[harmonic transition-state theory on RPBE//rev-vdW-DF2] Al(CH3CH(CH2)CH3)3(ad) + NiCl2(ad) → Al(CH3CH(CH2)CH3)3Cl(ad) + NiCl(ad) on NiAl(110) (Al/Ni-terminated) (remark: DFT didn't follow the whole path): log10 of the site-normalized forward rate constant in s⁻¹ at unit coverages, 200 °C = 5.9, log10 of the site-normalized forward rate constant in s⁻¹ at unit coverages, 300 °C = 7.1, log10 of the site-normalized forward rate constant in s⁻¹ at unit coverages, 400 °C = 8.0, lg(k_rev/s⁻¹) at 300 °C, site-normalised, unit coverages = 9.4
[HSE06 on r2SCAN geometries] a-InGaZnO (In:Ga:Zn = 2:1:1), O atom (bonded to 3 In and 1 Zn; to 2 In and 1 Zn without the defect; 3.15 Å from the defect) at interstitial H (charge -1; as H on metal; nearest metals In at 1.7 Å, In at 2.1 Å, Zn at 2.5 Å, In at 3.2 Å and In at 3.4 Å) (remark: such values missed their lab check; a learned potential made the glass; usually not the lowest form at this charge; includes a lasting rearrangement of the glass): C_Q(¹⁷O) = 3.68 MHz
[optB88-vdW//rev-vdW-DF2] cobalt disilicide (Fm-3m), (100) surface plane, outer planes as cut: Si2/Co/Si2/Co at depths of 0.0/1.3/2.7/4.0 Å (remark: not checked against measurements): E_vac − EF = 4.96 eV; vs lab value: CoSi2 (Fm-3m): work function = 4.4 eV
[optB88-vdW//rev-vdW-DF2] Ta(NH2)I2 adsorbed on N-terminated ε-TaN(10-11) (remark: the same calculation in rev-vdW-DF2 missed its lab check; some starts fell apart, so it may be short-lived): formation energy relative to Ta(s), HI(g), NH3(g) and H2(g) = -5.66 eV
[r2SCAN] α-aluminium oxide, H–Hf defect pair (H_i–Hf_Al), charge -1, C1 but nearly C3 symmetry, local vibrational mode: the 3rd highest of 3: fractional contribution of the defect's hydrogen atom to the kinetic energy of the mode = 0.93, squared amplitude of the normalised mass-weighted eigenvector on one O atom at a distance of 2.07 Å from the defect H = 0.02, polar angle θ of the displacement relative to c (defect H) = 89 °
[r2SCAN+rVV10] wurtzite GaN with Sc on 41.7% of the cation sites, (0001) film at -3% biaxial strain, one quasi-random Ga28Sc20N48 cell: volume per cation site = 24.26 Å3, ratio of the c to the a lattice parameter = 1.658, average internal parameter u = 0.3754, σin-plane, mean (+ tensile, − compressive) = -8.7 GPa
[r2SCAN+rVV10//rev-vdW-DF2] the reaction CH2CH* → CH2C* + H* on Al-terminated Al3Ta(110) (remark: the same calculation in rev-vdW-DF2 missed its lab check): Ea from the adsorbed reactant = 0.79 eV
[PBEsol on r2SCAN+rVV10 geometries] Y substituting for Hf paired with an O vacancy at the 180° domain wall on (100) in polar orthorhombic (Pca2₁) Hf0.5Zr0.5O2, with the tetragonal pattern reversed and the polar layers in register, cations ordered in planes that alternate along c, charge +1, defect at (0, 0, 0) and (-0.25, -0.25, 0.25) of the non-polar parent's cell, 3-fold O site, one defect per 51 Å² of wall, wall moving with oxygen crossing the cation plane (remark: not checked against measurements): Eb of the pristine domain wall (same wall area) = 0.116 eV
[r2SCAN+rVV10] Si36O75H6 model of amorphous SiO2 with a 1:6 OH-to-Si ratio, one HCl molecule, TS geometry at one supercell's bottleneck, ringed by 10 Si and 10 O atoms and centred 2.24 Å from the nearest atom of the empty host, with a closest H–O contact of 2.12 Å (remark: the glass is a bond-switching model): maximum guest harmonic frequency in the frozen-host approximation = 2760 cm⁻¹, harmonic wavenumber ν̃ of the 2nd highest guest mode in a rigid glass matrix = 430 cm⁻¹, rigid-host harmonic frequency ω of guest mode 3 (in descending order of frequency) = 370 cm⁻¹, 4th highest harmonic normal-mode frequency of the gas species with the glass network fixed = 230 cm⁻¹, 5th highest harmonic normal-mode frequency of the gas species with the glass network fixed = 90 cm⁻¹
[transition-state theory with Eckart tunneling on PW6B95-D3(BJ)//ωB97X-D3(BJ)] formation of CH3N(CH3)SiH2SiHCl2 from SiH3N(CH3)2 and SiCl2 via gas-phase insertion (remark: the same calculation in ωB97M-V missed its lab check on rates; may be far slower at low pressure): log10(k∞/cm³ molecule⁻¹ s⁻¹) at 100 °C = -18.6, log10(k∞/cm³ molecule⁻¹ s⁻¹) at 200 °C = -17.9, log10(k∞/cm³ molecule⁻¹ s⁻¹) at 300 °C = -17.4, log10(k∞/cm³ molecule⁻¹ s⁻¹) at 400 °C = -17.1
[r2SCAN with HSE06 band edges] CuAu-ordered Ga0.5Al0.5As (P-4m2), Au interstitial (Au_i), atomically ordered alloy, growth limit most favourable to defect formation, gold chemical potential of 0 eV measured from the element (remark: a lower state may be missing; not checked against measurements): formation energy in the +1 charge state with the Fermi level at the valence band maximum = 1.51 eV, formation energy in the 0 charge state with the Fermi level at the valence band maximum = 2.96 eV, formation energy in the -1 charge state with the Fermi level at the valence band maximum = 4.07 eV, ΔHf (EF = E_VBM + Eg/2) = 2.43 eV
[r2SCAN+rVV10] bare Mo(110) surface, reaction AlMe3 → C3H8Al* + H* (by C-H scission; AlMe3 = trimethylaluminium), cell footprint 1.12 nm²: partial charge of the reacting C atom at the transition state from Bader analysis = -0.91 e, partial charge of the reacting H atom at the transition state from Bader analysis = -0.29 e
[transition-state theory on HSE06-D3(BJ)//r2SCAN+rVV10] β-Si3N4(0001) with mixed OH/NH termination (6.0 and 6.0 groups per nm², respectively), MoCl5 adsorbed, cell footprint 1.50 nm² (remark: not checked against measurements; includes a surface proton's move; the slab has a lower form): Arrhenius Ea for molecular desorption at 250 °C = 1.66 eV, log10 of the molecular desorption rate constant in s⁻¹ at 150 °C = -1.9, log10 of the molecular desorption rate constant in s⁻¹ at 250 °C = 1.9, log10 of the molecular desorption rate constant in s⁻¹ at 350 °C = 4.5, log10 of the molecular desorption rate constant in s⁻¹ at 450 °C = 6.3
[r2SCAN on r2SCAN+rVV10 geometries] α-cristobalite SiO2(101) with 4.9 single silanols per nm², O atom (in C2H8AlHfO3; bonded to Al and Hf; accepting an H bond from O) of the adsorbed product of the step Hf-O-H* + AlMe3 → Hf-O-AlMe2* + CH4 (earlier: HfCl4 binds at O-H and loses Cl as HCl, then H2O replaces the grafted group's Cl with OH, releasing HCl (three times)), coverage 0.61 per nm² (remark: the product may have lower forms): Bader charge on O in the ground state = -1.41 e, Bader charge on O in the core-hole state, including the charge of the hole = -0.81 e, extra electrons in the adsorbate's Bader volumes with the core hole relative to the ground state (overestimate of charge transfer) = 0.19
[r2SCAN+rVV10] Hf0.5Zr0.5O2 in the tetragonal P42/nmc structure with La replacing 6.25% of the cations, charge-balanced by vacancies on 1.56% of the O sites, lattice-matched to the polar phase's (111) plane under -1% biaxial strain, own minimum-energy orientation, cation disorder from a single Hf15Zr15La2O63 SQS (remark: the tetragonal cell is distorted, and is tetragonal only on average): volume per cation site = 34.12 Å3, σin-plane, mean (+ tensile, − compressive) = 0.0 GPa
[r2SCAN] a-InGaZnO (In:Ga:Zn = 1:3:2), Ga atom (bonded to 4 O; 3.05 Å from the defect) at an O vacancy (charge 0; the missing O was bonded to 1 In, 1 Ga and 1 Zn; nearest metals Zn at 1.5 Å, Ga at 1.6 Å, In at 2.5 Å, Ga at 3.1 Å and Ga at 3.1 Å) (remark: not checked against measurements; a learned potential made the glass; with the core hole its sign may differ): initial-state ΔBE(Ga 1s) vs. the Ga mean in the defect-free film = -0.14 eV, initial-state Ga 1s core-level binding energy shift relative to the same atom in the defect-free structure = -0.09 eV